First-principles data

r2SCAN predicts that Nb_V in CsN2V [Fd-3m, No. 227] (1/8 substitution) has a lattice constant a of 8.387 Å, a mean distance from the doped site to its 4 nearest neighbours of 1.920 Å and a change in volume per atom of 2.545 %. r2SCAN gives AgAu2Sn [Cmc21, No. 36] a mean distance from Ag to its 8 nearest neighbours of 2.933 Å. PBEsol predicts that Co3FeMnPd3 [C2/m, No. 12] has a density of 10.02 g/cm³, a mean distance to the nearest neighbour of 2.595 Å, a lattice constant a of 7.298 Å, a lattice constant b of 7.379 Å, a lattice constant c of 5.215 Å and a β of the conventional cell of 134.3 °. HSEsol predicts that V_Se× in a sheet of InSbSeTe2 (cell size N_atoms = 35) (remark: doubtful) has an ionization potential of 5.51 eV. HSE06 gives ErGe2Ni2 [I4/mmm, No. 139] a density of states within about 0.2 eV of the Fermi level of 0.464 states/eV per atom, a spin polarisation near the Fermi level of -6.48 % and a largest spin moment on one atom of 3.032 μB. PBEsol+DMFT gives Mo substituting for Ag in Ag2CdGeS4 [Pmn21] (1 in 8) a largest lasting moment of a d shell in the paramagnet of 0.823 μB and a largest instantaneous moment of a d shell of 1.713 μB. PBEsol+U gives V_K× in K2N6NiO12Sr [Fm-3, No. 202] (cell size N_atoms = 44) a net spin moment of the cell of 3 μB and a largest spin moment on one atom of 1.361 μB. r2SCAN+rVV10 gives O6SnTa2 [C2/m, No. 12] (remark: doubtful: it includes the strain energy of another functional's geometry) a formation energy of -2.70 eV/atom. BLYP predicts that In2ScTe4 [Imma, No. 74] (remark: doubtful: it includes the strain energy of another functional's geometry) has a formation energy of -0.62 eV/atom. MS-B86bl gives an Au4InSb2Sn(100) slab [I4/mmm, No. 139] (d_slab = 8.5 Å) (remark: doubtful: it includes the strain energy of another functional's geometry) a surface energy of 0.34 J/m2. PBEsol gives Al_Fe in FeNiPt2 [P4mm, No. 99] (1/8 substitution) a substitution energy of -1.62 eV. HSE06 gives CaCu4In8 [C2/m, No. 12] a density of states within about 0.4 eV of the Fermi level of 0.279 states/eV per atom.